First-principles data

transition-state theory on r²SCAN+rVV10 run on OH-terminated amorphous HfO2 (6.7 OH nm⁻²), methoxo(methyl)bis(methylcyclopentadienyl)hafnium adsorbed on a full inhibitor layer of acetylacetone (enol) (bound by Hacac + OH* → C5H7O2* + H2O; 3.3 per nm²), 1.19 nm² supercell (remark: not checked against measurements; one patch of a glass that a learned potential made; with estimated vibrations) finished: Arrhenius activation energy of molecular desorption (250 °C) = 0.63 eV, log10 of the prefactor of molecular desorption in s⁻¹ (250 °C) = 18.8, log10 of the rate constant of molecular desorption in s⁻¹ (150 °C) = 11.2, log10 of the rate constant of molecular desorption in s⁻¹ (250 °C) = 12.7